DFT results

1. Cd₃Hg₂Se₂Te₃ in R3m: MACE-MPA-0+D3(BJ) (machine-learned potential) elastic stiffness c44 10.29 GPa, Poisson's ratio νH in the Hill approximation 0.367, longitudinal sound velocity vl (polycrystalline) 2.963 km/s, isotropic aggregate VS 1.358 km/s, Debye temperature from elastic constants 142.5 K
2. Sc₂GeSe₄ in C2/m: DFT-PBEsol (remark: doubtful) electron effective mass 0.34 m_0
3. InGa₆P₇ in R3m, +2% biaxial strain parallel to (0001): MACE-MPA-0 (machine-learned potential) V/N 22.3 Å³/atom
4. Tl₃BiSe₄ in I4/mmm: DFT-PBEsol V/N 27.2 Å³/atom
5. PbFCl-type LaSF: B1WC calculated smallest valence-to-conduction band gap at the same k-point 2.429 eV [experiment: optical gap 3.0 eV (tetragonal, PbFCl type, diffuse reflectance)]
6. BaIrF₆ in R-3m, +1.5% equibiaxial strain in (11-20), other strain components zero: AM05+SOC (remark: doubtful: the run may have ended in a false, metastable or unconverged electronic or spin state) net magnetic moment μ 0.00 μ_B/atom
7. AgSb₃S₆ in C2/m: DFT (LDA) min. optical phonon freq. at Γ (imag. as negative) 36.42 1/cm
8. Nb₂Ni₂GeSi in P4mm: r²SCAN-L V/N 14.0 Å³/atom
9. In6N2P3As in P3m1: r²SCAN+SOC formation energy per atom -0.11 eV atom⁻¹
10. Sr₂CdB₂O₆ in C2/m: HISS shear modulus (VRH average) 44.97 GPa, polycrystalline Young's modulus (Hill) 118.3 GPa, maximum zone-centre vibrational frequency of the computational cell 1322 1/cm, Poisson's ratio νH in the Hill approximation 0.315, longitudinal sound velocity vl (polycrystalline) 5.771 km/s, isotropic aggregate VS 2.998 km/s
11. Ba4Mg2Sb3As in Cm: LAK harmonic average of the effective mass of holes over crystal directions 0.438 m_0
12. Ag₂O₃ in Fdd2: DFT-PBEsol (remark: doubtful: two programs disagree under PBEsol) formation energy per atom -0.04 eV atom⁻¹ [experiment: formation enthalpy 0.0703 eV/atom (298 K)]
13. HfSi₂GeO₈ in Cmm2: DFT-PBEsol isotropic aggregate VS 4.790 km/s, Debye temperature from elastic constants 752.0 K
14. Na₄Cl₃Br in Pm-3m: AM05 static dielectric constant 7.5
15. Ca₂AgAu in Amm2: DFT-r2SCAN electron-phonon coupling constant λ 0.310, electron MFP at 300 K 11.32 nm
16. Zn₃Se₂Te in Imm2, +3% equibiaxial strain in (001), other strain components zero: DFT-PBEsol (remark: doubtful) orientationally averaged electronic relative permittivity εr,∞ 8.339, static refractive index n(0) averaged over directions 2.888
17. Ag₃Tl₂BiO₆ in C2/m: DFT-PBEsol V/N 16.8 Å³/atom
18. ScTiNO₂ in I2₁2₁2₁: DFT-r2SCAN density 4.290 g/cm³, mean nearest-neighbour distance 1.993 Å, unit-cell edge length a 5.210 Å, unit-cell edge length b 5.421 Å, cell length c 7.611 Å, average distance from the Sc site to its 5 nearest neighbors 2.153 Å
19. PbHfO₃ in P2₁/m: MS2 (remark: doubtful: it includes the strain energy of another functional's geometry) formation energy per atom -2.69 eV atom⁻¹
20. HfSi₃C₄ in P-4m2: DFT-PBEsol (remark: doubtful) orientationally averaged electronic relative permittivity εr,∞ 9.727, static refractive index n(0) averaged over directions 3.119
21. W₂SeS₂Te in Cm: DFT (LDA) calculated smallest valence-to-conduction band gap at the same k-point 0.695 eV
22. Cd₄HgS₃Te₂ in R3m: Stillinger-Weber (force field) shear modulus (VRH average) 25.37 GPa, polycrystalline Young's modulus (Hill) 65.42 GPa, elastic stiffness c11 84.39 GPa, elastic stiffness c12 34.08 GPa, elastic stiffness c13 33.47 GPa, elastic stiffness c33 96.33 GPa
23. La2Ag2O5 in C2/m, -1.5% biaxial strain in the (100) plane: DFT-r2SCAN first-shell La bond distance (max.) 2.770 Å, ε⊥ (normal to the (100) plane) 1.453 %
24. Ge₂SSeTe₂ in Pm: DFT-HSE06 (remark: doubtful) calculated smallest valence-to-conduction band gap at the same k-point 0.859 eV
25. Cu₂In₂Se₃S in C2, external pressure of 4 GPa: SevenNet-l3i5 (machine-learned potential) (remark: without LO-TO splitting) highest-frequency Γ mode without LO–TO splitting 308 1/cm
26. MgY2S3 in P-3m1: DFT-PBEsol elastic stiffness c33 136.6 GPa, elastic stiffness c44 65.36 GPa, unscreened plasma energy averaged over polarisation directions 3.574 eV, basal-plane Drude plasma energy ħω_p 4.279 eV, Drude plasma energy ħω_p along the c axis 1.301 eV, orientationally averaged ρλ figure of merit 23.99 10⁻¹⁶ Ω m²
27. Cu₂HgSiS₄ in Pc: AK13 calculated band-gap energy 1.43 eV
28. KLiS in P-6m2: GW (G0W0@HSE06) calculated smallest valence-to-conduction band gap at the same k-point 4.807 eV
29. Nb₂Ru₃In in P4/mmm: HISS+SOC V/N 15.6 Å³/atom
30. LuIrF₆ in R-3: DFT-r2SCAN incompressibility 19 GPa
31. MgCd₃Te₄ in R3m: DFT-r2SCAN (remark: without LO-TO splitting) highest-frequency Γ mode without LO–TO splitting 261 1/cm
32. InGaBi₂ in I-42d: DFT-PBEsol (remark: metallic, and in good metals electrons carry most of the heat; the lattice part leaves out scattering by electrons, so may be too high) min. optical phonon freq. at Γ (imag. as negative) 22.60 1/cm, mean phonon thermal conductivity κph at a temperature of 300 K 5.649 W/m·K, κL perpendicular to c at 300 K 5.930 W/m·K, lattice thermal conductivity parallel to c (300 K) 5.085 W/m·K, isotopically pure lattice thermal conductivity κ_pure at 300 K, averaged over x, y and z 5.654 W/m·K